Calculated properties

Formula  System  Method  Remark  Result
amorphous WO$_{3}$ surface bearing 4.1 OH groups per square nanometer, a model of the native oxide on W metal  tricarbonyl(cycloheptatriene)molybdenum adsorbed, 1.46 nm² cell  transition-state theory on r2SCAN+rVV10  not checked against measurements; one patch of a glass that a learned potential made  E$_{a}$(molecular desorption, 250 °C) in the Arrhenius rate law 0.84 eV; log10 of the pre-exponential for desorption of the adsorbed molecule without reaction, in s⁻¹, at 250 °C 18.2; log10 of the rate coefficient for molecular desorption in s⁻¹ at 150 °C 8.2; log10 of the rate coefficient for molecular desorption in s⁻¹ at 250 °C 10.1; log10 of the rate coefficient for molecular desorption in s⁻¹ at 350 °C 11.4; log10 of the rate coefficient for molecular desorption in s⁻¹ at 450 °C 12.3
TiN(111) covered by a complete O layer continuing the N sublattice, with H on one third of the O atoms  (benzene)(1,3-cyclohexadiene)ruthenium adsorbed, 0.93 nm² cell  transition-state theory on rev-vdW-DF2//r2SCAN+rVV10  not checked against measurements  E$_{a}$(molecular desorption, 250 °C) in the Arrhenius rate law 0.70 eV; log10 of the rate coefficient for molecular desorption in s⁻¹ at 150 °C 9.2; log10 of the rate coefficient for molecular desorption in s⁻¹ at 250 °C 10.8; log10 of the rate coefficient for molecular desorption in s⁻¹ at 350 °C 11.8; log10 of the rate coefficient for molecular desorption in s⁻¹ at 450 °C 12.6
(0001) surface of β-Si$_{3}$N$_{4}$ bearing 6.0 chlorine atoms and 6.0 NH groups per square nanometer  bis(ethylcyclopentadienyl)ruthenium adsorbed, 1.50 nm² cell  transition-state theory on optB88-vdW//r2SCAN+rVV10  not checked against measurements  E$_{a}$(molecular desorption, 250 °C) in the Arrhenius rate law 0.67 eV; log10 of the rate coefficient for molecular desorption in s⁻¹ at 150 °C 9.2; log10 of the rate coefficient for molecular desorption in s⁻¹ at 250 °C 10.7; log10 of the rate coefficient for molecular desorption in s⁻¹ at 350 °C 11.7; log10 of the rate coefficient for molecular desorption in s⁻¹ at 450 °C 12.4
clean (111) surface of copper  (1-ethyl-1,4-cyclohexadiene)(ethylbenzene)ruthenium adsorbed on a full inhibitor layer of 3-hexyne (bound by hexyne → C6H9* + ½ H2; 2.7 per nm²), less one molecule per cell,, 1.48 nm² cell  transition-state theory on optB88-vdW//r2SCAN+rVV10  not checked against measurements; with estimated vibrations  E$_{a}$(molecular desorption, 250 °C) in the Arrhenius rate law 1.16 eV; log10 of the rate coefficient for molecular desorption in s⁻¹ at 150 °C 5.2; log10 of the rate coefficient for molecular desorption in s⁻¹ at 250 °C 7.9; log10 of the rate coefficient for molecular desorption in s⁻¹ at 350 °C 9.7
bare cubic TaN(100), distorted  bis(acetylacetonato)dioxomolybdenum adsorbed, 1.54 nm² cell  transition-state theory on optB88-vdW//r2SCAN+rVV10  not checked against measurements; a structure isn't fully relaxed; crowded by its periodic images; its electronic state is in doubt; the adsorbed molecule has a nearly broken bond; the ideal slab's distortion is peculiar to this cell  E$_{a}$(molecular desorption, 250 °C) in the Arrhenius rate law 7.48 eV; log10 of the rate coefficient for molecular desorption in s⁻¹ at 150 °C -65.4; log10 of the rate coefficient for molecular desorption in s⁻¹ at 250 °C -48.4; log10 of the rate coefficient for molecular desorption in s⁻¹ at 350 °C -36.8; log10 of the rate coefficient for molecular desorption in s⁻¹ at 450 °C -28.5
(-111) facet of monoclinic HfO$_{2}$ bearing 2.3 terminal and 2.3 bridging hydroxyl (OH) groups per square nanometer  MoO2Cl2 adsorbed on a full inhibitor layer of (dimethylamino)trimethylsilane (bound by SiMe3(NMe2) + H* → SiC3H9* + C2H7N; 3.1 per nm²), less one molecule per cell,, 1.31 nm² cell  transition-state theory on ωB97M-V//r2SCAN+rVV10  not checked against measurements; the reference layer relaxed to a lower form; with estimated vibrations  E$_{a}$(molecular desorption, 400 °C) in the Arrhenius rate law 1.92 eV; log10 of the rate coefficient for molecular desorption in s⁻¹ at 250 °C -1.4; log10 of the rate coefficient for molecular desorption in s⁻¹ at 400 °C 2.7; log10 of the rate coefficient for molecular desorption in s⁻¹ at 550 °C 5.3
wurtzite CoO(0001) with 5.7 bridging OH per nm² (a model of cobalt's native oxide)  H2O adsorbed on a full inhibitor layer of ethanol (bound by EtOH + OH* → C2H5O* + H2O; 5.7 per nm²), 1.40 nm² cell  transition-state theory on r2SCAN+rVV10  this method missed its lab check on layers' densities and losses; includes a rearrangement of the surface; the reference surface relaxed to a lower form  E$_{a}$(molecular desorption, 250 °C) in the Arrhenius rate law 0.75 eV; log10 of the pre-exponential for desorption of the adsorbed molecule without reaction, in s⁻¹, at 250 °C 17.5; log10 of the rate coefficient for molecular desorption in s⁻¹ at 150 °C 8.6; log10 of the rate coefficient for molecular desorption in s⁻¹ at 250 °C 10.3; log10 of the rate coefficient for molecular desorption in s⁻¹ at 350 °C 11.4; log10 of the rate coefficient for molecular desorption in s⁻¹ at 450 °C 12.2
bare Ru(0001)  bis(hexafluoroacetylacetonato)copper adsorbed on a full inhibitor layer of aniline (bound by aniline → C6H6N* + ½ H2; 1.9 per nm²), less one molecule per cell,, 1.57 nm² cell  transition-state theory on optB88-vdW//r2SCAN+rVV10  not checked against measurements; with estimated vibrations  E$_{a}$(molecular desorption, 250 °C) in the Arrhenius rate law 3.65 eV; log10 of the rate coefficient for molecular desorption in s⁻¹ at 150 °C -22.2; log10 of the rate coefficient for molecular desorption in s⁻¹ at 250 °C -13.9; log10 of the rate coefficient for molecular desorption in s⁻¹ at 350 °C -8.3
amorphous SiO$_{2}$ with 4.1 OH per 100 Å² of surface  triisobutylaluminium adsorbed on a full inhibitor layer of (dimethylamino)trimethylsilane (bound by SiMe3(NMe2) + H* → SiC3H9* + C2H7N; 2.8 per nm²), less one molecule per cell,, 1.45 nm² cell  transition-state theory on optB88-vdW//r2SCAN+rVV10  not checked against measurements; one patch of a glass that a learned potential made; the slab has a lower form; with estimated vibrations  E$_{a}$(molecular desorption, 250 °C) in the Arrhenius rate law 1.30 eV; log10 of the rate coefficient for molecular desorption in s⁻¹ at 150 °C 5.4; log10 of the rate coefficient for molecular desorption in s⁻¹ at 250 °C 8.3; log10 of the rate coefficient for molecular desorption in s⁻¹ at 350 °C 10.3
OH-passivated 4H-SiC(0001) (one Si–OH bond per topmost Si)  bis(cyclopentadienyl)ruthenium adsorbed, 0.98 nm² cell  transition-state theory on optB88-vdW//r2SCAN+rVV10  not checked against measurements; on the hexagonally stacked one of this polytype's two terraces  E$_{a}$(molecular desorption, 250 °C) in the Arrhenius rate law 0.54 eV; log10 of the rate coefficient for molecular desorption in s⁻¹ at 150 °C 9.9; log10 of the rate coefficient for molecular desorption in s⁻¹ at 250 °C 11.1; log10 of the rate coefficient for molecular desorption in s⁻¹ at 350 °C 11.9; log10 of the rate coefficient for molecular desorption in s⁻¹ at 450 °C 12.5
clean (111) surface of platinum  tricarbonyl(trimethylenemethane)ruthenium adsorbed on a full inhibitor layer of butylphosphonic acid (bound by BuPO3H2 → PC4H10O3* + ½ H2; 4.8 per nm²), less one molecule per cell,, 1.67 nm² cell  transition-state theory on optB88-vdW//r2SCAN+rVV10  not checked against measurements; the reference layer relaxed to a lower form; with estimated vibrations  E$_{a}$(molecular desorption, 250 °C) in the Arrhenius rate law 0.79 eV; log10 of the rate coefficient for molecular desorption in s⁻¹ at 150 °C 8.1; log10 of the rate coefficient for molecular desorption in s⁻¹ at 250 °C 9.9; log10 of the rate coefficient for molecular desorption in s⁻¹ at 350 °C 11.1
clean (110) surface of tungsten  dimethylbis(methylcyclopentadienyl)hafnium adsorbed on a full inhibitor layer of bis(dimethylamino)dimethylsilane (bound by SiMe2(NMe2)2 → SiC4H12N* + C2H6N*; 1.3 per nm²), less one molecule per cell,, 1.48 nm² cell  transition-state theory on optB88-vdW//r2SCAN+rVV10  not checked against measurements; the inhibitors move aside, over an unknown barrier; with estimated vibrations  E$_{a}$(molecular desorption, 250 °C) in the Arrhenius rate law 1.66 eV; log10 of the rate coefficient for molecular desorption in s⁻¹ at 150 °C 0.4; log10 of the rate coefficient for molecular desorption in s⁻¹ at 250 °C 4.2; log10 of the rate coefficient for molecular desorption in s⁻¹ at 350 °C 6.7